Simulation summary

Q: What does r²SCAN give for aluminum arsenate (#65)?
A: The formation enthalpy is -2.2 eV atom⁻¹.
In experiments on AlAsO4 (P3121), the formation enthalpy is -1431.1 kJ/mol (298.15 K).

Q: What does r²SCAN give for Ag2ZnSnS4 (I-4)?
A: The formation enthalpy is -0.5 eV atom⁻¹.

Task: estimate the r²SCAN result for WNi6Ge (#123).
Answer: formation enthalpy -0.1 eV atom⁻¹

Task: estimate the r2SCAN+rVV10 result for Bi3B4Br5 (P1).
Answer: formation enthalpy -0.4 eV atom⁻¹

Task: estimate the r²SCAN result for Ti2W2B4C3 (#166).
Answer: formation enthalpy -0.5 eV atom⁻¹

Q: What does r²SCAN give for titanium monosilicide (#4)?
A: The formation enthalpy is -0.6 eV atom⁻¹.
In experiments on TiSi (orthorhombic, Pnma), the formation enthalpy is -39.2 kcal/mol.

Q: What does r2SCAN+rVV10 give for NaCa4Hg2TlC16 (#164)?
A: The formation enthalpy is -0.1 eV atom⁻¹.

Q: What does r²SCAN give for LaRuPtSi2 (P4/nmm)?
A: The formation enthalpy is -1.1 eV atom⁻¹.

Q: What does r²SCAN give for ScTi2Tc4 (R-3m)?
A: The formation enthalpy is -0.4 eV atom⁻¹.

Q: What does r²SCAN give for Ba4Sc3NpO12 (Im-3m)?
A: The formation enthalpy is -3.3 eV atom⁻¹.

Q: What does PBEsol give for CsCa3O (#99)?
A: The formation enthalpy is -1.1 eV atom⁻¹.

Q: What does r2SCAN+rVV10 give for ordered Mg0.5Hg0.5Se (#166)?
A: The formation enthalpy is -0.8 eV atom⁻¹.

Task: estimate the HSEsol result for Ag16Mg7PdSi8Se32 (#8).
Answer: formation enthalpy -0.6 eV atom⁻¹

Q: What does r2SCAN+rVV10 give for CsBa20O20 (#1)?
A: The formation enthalpy is -2.7 eV atom⁻¹.

Q: What does r2SCAN+rVV10 give for silver (#25) (NM calculation)?
A: The formation enthalpy is 0.1 eV atom⁻¹.

Task: estimate the r²SCAN result for Sc10GeN9 (#99) (NM calculation).
Answer: formation enthalpy -1.9 eV atom⁻¹